DFT results

At the PET-MAD (a learned potential) level, the Cu Σ7(123) GB with an interstitial Si atom at site 1 (2× supercell) shows a mean segregation energy ΔE_seg per point defect of -0.115 eV, a GB energy of 0.889 J/m2 and a grain boundary expansion of 0.545 angstrom.
At the kinetic Monte Carlo on PET-MAD (a learned potential) level, the vanadium (110) surface with adsorbed O from an O2 exposure of 300 × 10⁻⁶ Torr·s at 600 K shows an oxygen surface coverage of 0.98 ML.
At the PET-MAD (a learned potential) level, a Σ5(210) grain boundary in Rh with S in hole 1 and S in hole 2 shows a mean segregation energy ΔE_seg per point defect of -1.54 eV, a GB energy of -1.67 J/m2 and a grain boundary expansion of 2.32 angstrom.
According to hybrid DFT (HSE06), O migration along Si³⁺–CH2–Ge (CH2 substituting for O and Ge for Si⁴⁺) in model A of the Si(001)/SiO2 interface (crossing 12, Si–O–Si angle 140°) has a total-energy change for the migration step of 0.953 eV and a migration energy of 3.57 eV.
According to the mean of r2SCAN and BEEF-vdW, adsorbed oxygen on a single-layer Zn skin on Rh(111) has an O adsorption energy at 1/4 ML coverage of -1.84 eV, an adsorption energy E_ads of the O added between 1/4 and 1/2 ML of -1.23 eV, a differential Ead of O (θ from 1/2 to 1 ML) of 0.779 eV, a change in work function at a coverage of 1/4 monolayer of 0.81 eV, an out-of-plane O vibration frequency at 1/4 monolayer of 418 cm^-1 and an E(swapped) − E(unswapped) for the top two layers under oxygen of 0.13 eV/atom.
At the r2SCAN (free layers: 2, layers: 4) level, O-covered W(110) under a strain of +1% shows an O adsorption energy at 1/4 ML coverage of -4.39 eV and a change in work function at a coverage of 1/4 monolayer of -0.24 eV.
At the the mean of r2SCAN and BEEF-vdW level, O* on the Ir(111)-supported Zn monolayer with +3% applied strain shows an O adsorption energy at 1/4 ML coverage of -2.14 eV, an adsorption energy E_ads of the O added between 1/4 and 1/2 ML of -1.67 eV, a differential Ead of O (θ from 1/2 to 1 ML) of 0.234 eV, a change in work function at a coverage of 1/4 monolayer of 0.65 eV, an out-of-plane O vibration frequency at 1/4 monolayer of 405 cm^-1 and an E(swapped) − E(unswapped) for the top two layers under oxygen of 0.46 eV/atom.
At the CCSD(T) at the basis limit level, H3Si–SiH3 bond insertion by BCl shows an energy barrier of the insertion reaction of 63.53 kJ mol⁻¹, an energy of reaction of -210.72 kJ mol⁻¹ and a singlet-triplet energy gap ΔEST of the attacker of 247.59 kJ mol⁻¹.